Simulation summary

Compound; Symmetry; Functional; DOS near E_F (about ±0.4 eV) [states/eV per atom]; Spin polarization P close to the Fermi level [%]; Largest single-site spin moment (m_max) [μ_B]
FeCo3Ni8; P-31m; MS-PBEl; 0.923; -65.62; 2.982